DFT results

* reaction Rh(acac)(cod)* → Rh(cyclo[CH2CH2CHCHCH2CHCHCH])(acac)* + H* on Rh(211) precovered with 1.1 acac per nm², 1.78 nm² cell, acac: acetylacetonate, cod: 1,5-cyclooctadiene: rev-vdW-DF2 C-H distance in the transition state (breaking bond) 1.45 Å, magnitude of the transition state's imaginary frequency (rigid slab) 793 cm-1, net Bader charge on the adsorbate in the transition state -0.35 e, zero-point correction to the forward barrier -0.13 eV
* reaction HfCp2Cl2* → Hf(cyclo[CCHCHCHCH])CpCl2* + H* on Hf/N-terminated HfN(100): rev-vdW-DF2 (remark: the barrier may be too low, as DFT didn't follow the whole path) C-H distance in the transition state (breaking bond) 1.46 Å, magnitude of the transition state's imaginary frequency (rigid slab) 414 cm-1, net Bader charge on the adsorbate in the transition state -1.27 e, zero-point correction to the forward barrier -0.14 eV
* reaction W(C6H6)2* → W(cyclo[CCHCHCHCHCH])(C6H6)* + H* on W(110): rev-vdW-DF2 C-H distance in the transition state (breaking bond) 1.58 Å, magnitude of the transition state's imaginary frequency (rigid slab) 1000 cm-1, net Bader charge on the adsorbate in the transition state -0.98 e, zero-point correction to the forward barrier -0.15 eV
* CH3CHNCH3* → CH3CNCH3* + H* on θ-CuAl2(101) (Al/Cu-terminated): rev-vdW-DF2 C-H distance in the transition state (breaking bond) 1.54 Å, magnitude of the transition state's imaginary frequency (rigid slab) 465 cm-1, net Bader charge on the adsorbate in the transition state -1.21 e, zero-point correction to the forward barrier -0.19 eV
* the reaction Rh(CH2CHCH2)(CO)2* → Rh(CH2CHCH)(CO)2* + H* on Al/Rh-terminated RhAl(110) precovered with 7.9 H per nm², 1.01 nm² cell: rev-vdW-DF2 C-H distance in the transition state (breaking bond) 1.67 Å, magnitude of the transition state's imaginary frequency (rigid slab) 792 cm-1, net Bader charge on the adsorbate in the transition state -0.96 e, zero-point correction to the forward barrier -0.19 eV
* reaction Ru(dmpd)2* → Ru(CH3C(CH2)CHC(CH2)CH2)(dmpd)* + H* on Ru(10-15) precovered with 1.2 dmpd per nm², 1.69 nm² cell, dmpd: 2,4-dimethylpentadienyl: rev-vdW-DF2 C-H distance in the transition state (breaking bond) 1.51 Å, magnitude of the transition state's imaginary frequency (rigid slab) 646 cm-1, net Bader charge on the adsorbate in the transition state -1.04 e, zero-point correction to the forward barrier -0.14 eV
* reaction Pt(CH3)3(Cp)* → Pt(CH2)(CH3)2(Cp)* + H* on Si-terminated PtSi(011) (axes b < a < c) precovered with 5.7 I per nm², in-plane cell area 1.58 nm²: rev-vdW-DF2 C-H distance in the transition state (breaking bond) 1.94 Å, magnitude of the transition state's imaginary frequency (rigid slab) 142 cm-1, net Bader charge on the adsorbate in the transition state -0.13 e, zero-point correction to the forward barrier -0.14 eV
* reaction Sc(Me-amd)Cp2* → Sc(cyclo[CCHCHCHCH])(Me-amd)(Cp)* + H* on Al/Sc-terminated Al3Sc(111) precovered with 3.4 C2H5 per nm², 2.03 nm² cell, Me-amd: N,N'-dimethylacetamidinate: rev-vdW-DF2 C-H distance in the transition state (breaking bond) 1.65 Å, magnitude of the transition state's imaginary frequency (rigid slab) 1084 cm-1, net Bader charge on the adsorbate in the transition state -0.86 e, zero-point correction to the forward barrier -0.22 eV
* cleavage of hydrogen from surface-bound CH3CCH2, with CH3CCH and H both staying adsorbed, on Ni2Al3(10-11) terminated by aluminum: rev-vdW-DF2 C-H distance in the transition state (breaking bond) 1.75 Å, magnitude of the transition state's imaginary frequency (rigid slab) 706 cm-1, net Bader charge on the adsorbate in the transition state -2.37 e, zero-point correction to the forward barrier -0.11 eV
* the reaction CH3CH2O* → CH3CHO* + H* on Ni(111): rev-vdW-DF2 C-H distance in the transition state (breaking bond) 1.54 Å, magnitude of the transition state's imaginary frequency (rigid slab) 886 cm-1, net Bader charge on the adsorbate in the transition state -0.48 e, zero-point correction to the forward barrier -0.19 eV
* reaction OCHCH2CO* + O* → OCCH2CO* + OH* on the Ir(100) surface: rev-vdW-DF2 C-H distance in the transition state (breaking bond) 1.36 Å, H-O distance in the transition state (forming bond) 1.28 Å, magnitude of the transition state's imaginary frequency (rigid slab) 1504 cm-1, net Bader charge on the adsorbate in the transition state -1.44 e, zero-point correction to the forward barrier -0.15 eV
* the reaction Ni(CH2CHCH2)2* → Ni(CH2CHCH2)(CH2CCH2)* + H* on Si-terminated NiSi2(111) precovered with 7.8 H per nm², 1.15 nm² cell: rev-vdW-DF2 (remark: the layer rearranges into a higher form than its reference, and a lower one may exist; the barrier may be too low, as DFT didn't follow the whole path) C-H distance in the transition state (breaking bond) 1.74 Å, magnitude of the transition state's imaginary frequency (rigid slab) 763 cm-1, net Bader charge on the adsorbate in the transition state -1.38 e, zero-point correction to the forward barrier -0.17 eV
* reaction Zr(MeCp)* → Zr(cyclo[C(CH2)CHCHCHCH])* + H* on Al-terminated D023-ZrAl3(110): rev-vdW-DF2 (remark: the barrier may be too low, as DFT didn't follow the whole path) C-H distance in the transition state (breaking bond) 1.66 Å, magnitude of the transition state's imaginary frequency (rigid slab) 979 cm-1, net Bader charge on the adsorbate in the transition state 0.25 e, zero-point correction to the forward barrier -0.15 eV
* CH3CC* → CH2CC* + H* on Al/Cu-terminated η2-CuAl(001) (axes b < c < a): rev-vdW-DF2 C-H distance in the transition state (breaking bond) 1.68 Å, magnitude of the transition state's imaginary frequency (rigid slab) 1022 cm-1, net Bader charge on the adsorbate in the transition state -2.45 e, zero-point correction to the forward barrier -0.15 eV
* reaction Hf(N(CH3)2)4* → Hf(CH3NCH2)(N(CH3)2)3* + H* on Si-terminated HfSi(210) (axes b < c < a): rev-vdW-DF2 C-H distance in the transition state (breaking bond) 1.65 Å, magnitude of the transition state's imaginary frequency (rigid slab) 1098 cm-1, net Bader charge on the adsorbate in the transition state -0.80 e, zero-point correction to the forward barrier -0.19 eV
* the reaction Zr(CH3O)(MeCp)2(CH3)* → Zr(cyclo[C(CH2)CHCHCHCH])(CH3O)(MeCp)(CH3)* + H* on Si-terminated ZrSi2(021) (axes c < a < b): rev-vdW-DF2 C-H distance in the transition state (breaking bond) 1.69 Å, magnitude of the transition state's imaginary frequency (rigid slab) 721 cm-1, net Bader charge on the adsorbate in the transition state -0.74 e, zero-point correction to the forward barrier -0.19 eV